Simulation summary

With PBEsol, we obtain for the band of the bend of OH bonded to two Hf (the highest in wavenumber of 5 such; one mode per cell) at the reacting site after the step O-H* + HfCl4 → O-HfCl3* + HCl on (001) facet of monoclinic HfO₂ hydroxylated to 7.6 bridging OH sites per nm² (1.1 nm² cell) (remark: such values missed their lab check in r2SCAN+rVV10; the product may have lower forms) a harmonic wavenumber of 1245 cm-1. With PBEsol at r2SCAN's lattice, we obtain for Sn_Si-Hᵢ in diamond cubic elemental silicon (Fd3̄m) (charge -1, C3v symmetry, local vibrational mode: the highest of 2, mainly a stretch of Si-H) (remark: rough, as the stretch pulls hard on its neighbours) a harmonic wavenumber (64-site cell, one k-point) of 1255 cm-1. With HSE06 at r2SCAN's lattice, we obtain for C_Si-C_Si in alpha-quartz silicon(IV) oxide (P3₂21) (charge +1, C1 symmetry, local vibrational mode: the highest of 5, mainly a stretch of O-C) (remark: its lab check passed, but had no case like this) a harmonic wavenumber of 1824 cm-1. Calculations on the band of the O-H stretch of weakly hydrogen-bonded OH bonded to two Zr (one mode per cell) at the reacting site after the step O-H* + MoO2Cl2 → O-MoO2Cl* + HCl on (1̄11) facet of monoclinic ZrO₂ hydroxylated to 4.5 bridging OH sites per nm² (1.3 nm² cell) with r2SCAN+rVV10 (remark: such values missed their lab check in r2SCAN+rVV10; the product may have lower forms) yield a harmonic wavenumber of 3682 cm-1 and a harmonic wavenumber with D in place of H of 2679 cm-1. With r2SCAN+rVV10, we obtain for the band of the Si-N stretch of NH2 bonded to Si (mixed with the motion of the slab's own bonds; 3 modes per cell) at the reacting site after the step N-H* + MoF6 → N-MoF5* + HF on β-Si₃N₄(0001) with 6.0 NH₂/nm² and 6.0 NH/nm² (1.5 nm² cell) (remark: such values missed their lab check in r2SCAN+rVV10; the product may have lower forms) a harmonic wavenumber (intensity-weighted mean) of 860 cm-1 and a harmonic wavenumber with D in place of H of 819 cm-1. Calculations on the band of the O-H stretch of weakly hydrogen-bonded OH bonded to two Al (one mode per cell) at the reacting site before the step O-HfCl3* + H2O → O-HfCl2(OH)* + HCl (earlier: HfCl4 binds at O-H and loses Cl as HCl) on α-Al₂O₃(0001) (hydroxylated, bridging OH: 15.3 nm⁻²) (1.4 nm² cell) with r2SCAN+rVV10 (remark: such values missed their lab check in r2SCAN+rVV10) yield a harmonic wavenumber of 3738 cm-1 and a harmonic wavenumber with D in place of H of 2721 cm-1. With r2SCAN+rVV10, we obtain for the band of the O-H stretch of OH bonded to three Zn (one mode per cell) at the reacting site after the step O-H* + MoO2Cl2 → O-MoO2Cl* + HCl on hydroxylated wurtzite ZnO(0001), with 5.6 bridging OH per nm² (1.1 nm² cell) (remark: such values missed their lab check in r2SCAN+rVV10; the slab has an unscreened polarization field; the product may have lower forms) a harmonic wavenumber of 3787 cm-1, an anharmonic wavenumber (Morse estimate) of 3595 cm-1 and a harmonic wavenumber with D in place of H of 2758 cm-1. Calculations on the Cᵢ defect in alpha-germanium (at the measured lattice, charge +1, C2v symmetry, local vibrational mode: the 2nd highest of 2) with RPBE yield a harmonic wavenumber (64-site cell, one k-point) of 749 cm-1. Calculations on Cl on C's site next to Si on C's site in 4H-SiC (P63mc) (4H polytype, charge +3, C1 symmetry, local vibrational mode: the 2nd highest of 2, in a phonon gap) with PBEsol at r2SCAN's lattice (remark: its lab check passed, but had no case like this) yield a harmonic wavenumber of 669 cm-1. With rev-vdW-DF2, we obtain for the band of the Si-Ge stretch of GeH3 bonded to Si (mixed with the motion of the slab's own bonds; 2 modes per cell) at the reacting site after the step Ge2H6(g) → GeH3* + GeH3* (at the two atoms of one dimer (bare Si and bare Si)) on otherwise H-terminated Si₀.₂₅Ge₀.₇₅(001)-(2×1) (2.5 nm² cell) (remark: the product may have lower forms) a harmonic wavenumber (intensity-weighted mean) of 398 cm-1. Calculations on the band of the antisymmetric deformation of CH3 bonded to Ru and Si (mixed with the antisymmetric deformation of CH3 bonded to Si; the higher in wavenumber of 2 such; 2 modes per cell) at the reacting site before the step Cl* + SiMe3* → SiMe3Cl (earlier: SiMe3Cl dissociates at its bond to Cl) on clean Ru(0001) (1.0 nm² cell) with rev-vdW-DF2 (remark: such values missed their lab check in r2SCAN+rVV10) yield a harmonic wavenumber (intensity-weighted mean) of 1384 cm-1. Calculations on the band of the bend of OH bonded to Al (mixed with the Al-O stretch of OH bonded to Al; torsion of OH2 bonded to Al; the lower in wavenumber of 2 such; 7 modes per cell) on AlN(0001) with 0.75 ML OH and 0.25 ML H₂O on the top-layer Al atoms (1.0 nm² cell) with PBEsol (remark: the slab has an unscreened polarization field) yield a harmonic wavenumber (intensity-weighted mean) of 792 cm-1.